Computed values

According to CCSD(T) with measured sublimation enthalpies, the reaction MoO2(acac)2(g) + 2 Si2H6(g) → Mo(s) + 2 CH3CCC(CH3)O(g) + 4 SiO(g) + 7 H2(g) (acac: acetylacetonate) has a ΔH_298K for the reaction of 7.89 eV.
According to HSE06 on r2SCAN geometries, Ge_i at the 90° Shockley partial in germanium (Fd-3m, #227) (Burgers vector 1/6⟨112⟩, line along ⟨110⟩, glide plane (111), core structure: glide set, with the double-period reconstruction, one defect per 16.1 Å of line) (remark: not checked against measurements; an electronic state is unsure) has a ground-state charge of the core-segregated defect with EF at the middle of the band gap of 0.00 e, a lowest-formation-energy charge state in the bulk crystal, EF at midgap of 0.00 e, a 0/-1 charge-state transition energy at the dislocation core, referenced to the bulk valence band edge of 0.44 eV, a -1/-2 charge-state transition energy at the dislocation core, referenced to the bulk valence band edge of 0.55 eV and a Fermi level above the bulk VBM at which the defect in the bulk changes between charge states +2 and 0 of 0.34 eV.
According to transition-state theory on optB88-vdW//r2SCAN+rVV10, the reaction N-H* + Si2Cl6 → N-Si(SiCl3)Cl2* + HCl on amorphous Si3N4 film surface with NH2 and NH site densities of 4.3 and 4.3 nm⁻², respectively (supercell area 1.16 nm², p_gas = 10 Pa) (remark: r2SCAN+rVV10 missed its lab check on sticking probabilities; includes a surface proton's move; its edge-sharing tetrahedra may be unusually reactive; one patch of a glass that a learned potential made; the slab has a lower form) has an Arrhenius Ea of the reaction from the adsorbed state at 250 °C of 0.64 eV and a log10(k/s⁻¹) from the adsorbed state at 250 °C of 6.4.
At the LAK + Landauer transport level, the asymmetric 47° grain boundary (-3 7 -6)/(-3 1 -6) in C11b MoSi2 (remark: the same calculation in r2SCAN missed its lab check on pure metals' clean boundaries; a lower structure may exist; sensitive to the cell, as the crystal has few channels) shows a resistance–area product (RA) of 38.8 fΩ m², a 1 − T̄ for electrons incident from the (-3 7 -6) grain (T̄ = mean transmission probability) of 81.0 %, a 1 − T̄ for electrons incident from the (-3 1 -6) grain (T̄ = mean transmission probability) of 82.4 % and a Landauer conductance per unit area of 0.02104 ×10¹⁵ S/m².